| Compound | Space group | System | Functional | Remark | Result |
|---|---|---|---|---|---|
| Ag3GeF7 | Cm | - | r2SCAN | signs depend on the cell's orientation | second-harmonic coefficient (d33) 9.42 pm/V; second-harmonic coefficient (d13) -5.52 pm/V; second-harmonic coefficient (d31) 3.77 pm/V; second-harmonic coefficient (d11) -1.97 pm/V; second-harmonic coefficient (d32) -1.95 pm/V; second-harmonic coefficient (d12) 1.02 pm/V |
| Rh2ThSi2 | I4/mmm | - | r2SCAN | - | mean on site force constant (Th) 138 N/m; mean on site force constant (Rh) 188 N/m; mean on site force constant (Si) 166 N/m |
| Nd4N2Se3 | C2/c | at 300 K | r2SCAN | - | lattice thermal conductivity (a) 1.9 W/(m K); lattice thermal conductivity (b) 2.0 W/(m K); lattice thermal conductivity (c) 2.1 W/(m K) |
| Cr3AlMn2Se8 | R-3m | at 300 K | r2SCAN | - | lattice thermal conductivity (a) 9.8 W/(m K); lattice thermal conductivity (b) 9.8 W/(m K); lattice thermal conductivity (c) 9.3 W/(m K) |
| VAg3Se3S | R3m | - | r2SCAN and r2SCAN+rVV10 | - | highest polar longitudinal frequency 405 cm-1 |
| arsenic(III) selenide | P-1 | - | HSE06+SOC | - | undoped conductivity over relaxation time (best conducting, 900 K) 9.6e-05 ×10¹⁸ per Ω m s; undoped conductivity over relaxation time (second, 900 K) 5.3e-05 ×10¹⁸ per Ω m s; undoped conductivity over relaxation time (third, 900 K) 3.2e-05 ×10¹⁸ per Ω m s |
| Pt3NiLa2Si4 | P-4m2 | - | r2SCAN | - | highest phonon energy 42 meV |
| Hf2La2O5Se2 | I4/mmm | at 300 K | r2SCAN | - | median speed (heat carriers along the best direction) 2.0 km/s; median lifetime (heat carriers along the best direction) 15 ps |